DFT results

## orthorhombic Rh-Co-Ti compound Rh3Co4Ti [Pmm2]
r²SCAN results
remark: doubtful
total magnetic moment per atom: 0.88 Bohr magnetons per atom

## monoclinic Ir-Co compound Ir2Co5 (001) surface [C2/m], film 5.6 angstroms in thickness
GGA-PBEsol results
remark: doubtful: two programs disagree under PBEsol
total magnetic moment per atom: 1.43 Bohr magnetons per atom

## Pt-Cu-Al compound PtCuAl, slab cut parallel to the (110) plane, ca. 8 Å thick, outermost copper exchanged for cobalt
HISS results
total magnetic moment per atom: 0.41 Bohr magnetons per atom

## orthorhombic Mn-Fe-Ni compound MnFe4Ni [Amm2]
HSE results
total magnetic moment per atom: 2.65 Bohr magnetons per atom

## monoclinic V3Se2S2 [Cm]
GGA-PBEsol results
total magnetic moment per atom: 0.27 Bohr magnetons per atom

## tetragonal Sc-Mn-Cu compound Sc5MnCu4 (110) surface [P4/mmm], film 6.7 angstroms in thickness
r²SCAN results
remark: doubtful
total magnetic moment per atom: 0.38 Bohr magnetons per atom

## Tl2ReCl2Br4 [C2/m], (110) surface, 11.5 Å film
r²SCAN+rVV10 results
remark: not the ground state
total magnetic moment per atom: 0.33 Bohr magnetons per atom

## tetragonal Co-Pd compound Co6Pd (100) surface [I4/mmm], film 6.3 angstroms in thickness
r²SCAN results
total magnetic moment per atom: 1.70 Bohr magnetons per atom

## Fe-Ni compound Fe5Ni, slab cut parallel to the (010) plane, approximately 15 Å thick, {110} in cubic notation
HSE results
remark: not the ground state; doubtful: the result may owe much to the strain of another method's geometry
total magnetic moment per atom: 2.52 Bohr magnetons per atom

## SrNi2F6 [P-31m], (11-20) surface, 10.4 Å film
WC results
total magnetic moment per atom: 0.44 Bohr magnetons per atom

## rhombohedral NpO2F2 [R-3m]
r²SCAN+rVV10 results
total magnetic moment per atom: 0.20 Bohr magnetons per atom

## tetragonal Mn-Fe-Al compound MnFeAl (100) surface [P4/nmm], film 7.0 angstroms in thickness
rev-vdW-DF2 results
total magnetic moment per atom: 1.16 Bohr magnetons per atom